DFT results

- amorphous InGaZnO4 quenched at 3 K/ps, nearest metal to an H on metal at an O vacancy holding one H (charge -1; with two electrons trapped on metals): HSE06 ΔSCF on r2SCAN geometries (remark: not checked against measurements; a learned potential made the glass; most sites may ionize in a larger cell; most sites are probably less stable than at charge +1) 1σ width of the In 3d core-level shift (CLS) distribution for the 5 sites where that species is In 0.31 eV
- amorphous In-Ga-Zn-O (In:Ga:Zn = 3:1:1), nearest metal to an H on metal at an O vacancy holding one H (charge +1): r2SCAN ΔSCF (remark: not checked against measurements; a learned potential made the glass; some sites include a lasting rearrangement of the glass) 1σ width of the In 3d core-level shift (CLS) distribution for the 5 sites where that species is In 0.17 eV
- amorphous In-Ga-Zn-O (In:Ga:Zn = 10:1:1), nearest metal to an H on metal at an O vacancy holding one H (charge +1): LAK ΔSCF on r2SCAN geometries (remark: not checked against measurements; a learned potential made the glass) 1σ width of the In 3d core-level shift (CLS) distribution for the 11 sites where that species is In 0.18 eV